Computed values

MnNi4Zn5 [P4/mmm, #123] / r²SCAN+SOC / local orbital moment on Mn for spin quantisation along the c axis 0.012 μB / orbital contribution to the Mn magnetic moment with spins oriented along the a axis 0.011 μB
V2CrGa [P42/mmc, #131] / r²SCAN+SOC / orbital magnetic moment of vanadium with spins along [1 −1 −0.05] -0.018 μB / orbital magnetic moment of chromium with spins along [1 −1 −0.05] -0.013 μB / Cr orbital moment for magnetization along [110] -0.012 μB
MgMnNi2 [P4/mmm, #123] / r²SCAN+SOC / local orbital moment on Mn for spin quantisation along the c axis 0.014 μB / orbital contribution to the Mn magnetic moment with spins oriented along the a axis 0.014 μB
GdP5 [P21/m] / r²SCAN+SOC / orbital magnetic moment of gadolinium with spins along [0.08 0 1] 0.014 μB / Gd orbital moment for magnetization along the b axis 0.010 μB
Sc2Fe [I4/mmm] / r²SCAN+SOC / Fe orbital moment for magnetization along [1 −1 0] 0.011 μB / local orbital moment on Fe for spin quantisation along the c axis 0.007 μB
Ti2CoIr2AgAl2 [P-4m2, #115] / r²SCAN+SOC / local orbital moment on Co for spin quantisation along the c axis 0.033 μB / orbital contribution to the Co magnetic moment with spins oriented along the a axis 0.034 μB
ScHfCoSi2 [C2/m] / r²SCAN+SOC / orbital magnetic moment of hafnium with spins along [1 0 0.19] -0.007 μB / orbital magnetic moment of cobalt with spins along [1 0 0.19] 0.040 μB / Hf orbital moment for magnetization along the b axis -0.009 μB
Ti8MnPd3 [P4/mmm, #123] / r²SCAN+SOC / local orbital moment on Mn for spin quantisation along the c axis 0.013 μB / orbital contribution to the Mn magnetic moment with spins oriented along the a axis 0.011 μB
ScCo2Zn4 [I4/mmm] / r²SCAN+SOC / Co orbital moment for magnetization along [1 −1 0] 0.081 μB
VCoPdPt [I-4m2] / r²SCAN+SOC / orbital contribution to the Pd magnetic moment with spins oriented along the a axis 0.008 μB / orbital contribution to the Pt magnetic moment with spins oriented along the a axis 0.040 μB
WMo2Fe [Cmmm] / r²SCAN+SOC / orbital contribution to the Mo magnetic moment with spins oriented along the a axis 0.006 μB / local orbital moment on Fe for spin quantisation along the c axis 0.073 μB
FeIr2Pt [P2/m, #10] / r²SCAN+SOC / orbital magnetic moment of iron with spins along [0.16 0 1] 0.063 μB / orbital magnetic moment of platinum with spins along [0.16 0 1] 0.033 μB / Fe orbital moment for magnetization along the b axis 0.090 μB / Pt orbital moment for magnetization along the b axis 0.015 μB
Mn4FeGe3 [P-31m] / r²SCAN+SOC / local orbital moment on Fe for spin quantisation along the c axis 0.071 μB / Fe orbital moment for magnetization along [1 −1 0] 0.048 μB
V2P2O7 [C2/m, #12] / r²SCAN+SOC / orbital magnetic moment of vanadium with spins along [0.02 0 1] -0.029 μB
Sr6BiFe(BO3)6 [R-3, #148] / r²SCAN+SOC / local orbital moment on Fe for spin quantisation along the c axis 0.015 μB / orbital contribution to the Fe magnetic moment with spins oriented along the a axis 0.015 μB
CrNi2Rh5 [I4/mmm, #139] / r²SCAN+SOC / orbital contribution to the Cr magnetic moment with spins oriented along the a axis 0.012 μB
Sr2YAlCr2O7 [Ima2] / r²SCAN+SOC / local orbital moment on Cr for spin quantisation along the c axis -0.013 μB
Cr2MnCo [Pmmm] / r²SCAN+SOC / orbital contribution to the Mn magnetic moment with spins oriented along the a axis 0.011 μB / orbital contribution to the Co magnetic moment with spins oriented along the a axis 0.034 μB / local orbital moment on Mn for spin quantisation along the c axis 0.014 μB / local orbital moment on Co for spin quantisation along the c axis 0.040 μB
Ta2MoCo9 [P4/mmm] / r²SCAN+SOC / local orbital moment on Ta for spin quantisation along the c axis -0.007 μB / local orbital moment on Mo for spin quantisation along the c axis 0.004 μB / orbital contribution to the Ta magnetic moment with spins oriented along the a axis -0.008 μB / orbital contribution to the Mo magnetic moment with spins oriented along the a axis 0.005 μB
MnPtAu2 [I4/mmm, #139] / r²SCAN+SOC / local orbital moment on Mn for spin quantisation along the c axis 0.020 μB / local orbital moment on Pt for spin quantisation along the c axis 0.039 μB / orbital contribution to the Pt magnetic moment with spins oriented along the a axis 0.026 μB
Rb2NaCrH6 [Fm-3m, #225] / r²SCAN+SOC / local orbital moment on Cr for spin quantisation along the c axis -0.017 μB / orbital contribution to the Cr magnetic moment with spins oriented along the a axis -0.017 μB
ZrCo2Ni4 [I4/mmm, #139] / r²SCAN+SOC / local orbital moment on Zr for spin quantisation along the c axis -0.008 μB / orbital contribution to the Zr magnetic moment with spins oriented along the a axis -0.009 μB
VMn2CoIr2Ga2 [P-4m2, #115] / r²SCAN+SOC / local orbital moment on V for spin quantisation along the c axis 0.009 μB / local orbital moment on Mn for spin quantisation along the c axis 0.052 μB / local orbital moment on Co for spin quantisation along the c axis 0.015 μB / Mn orbital moment for magnetization along [110] 0.053 μB
CrCoZn2 [P4mm, #99] / r²SCAN+SOC / local orbital moment on Cr for spin quantisation along the c axis -0.008 μB / Cr orbital moment for magnetization along [1 −1 0] -0.010 μB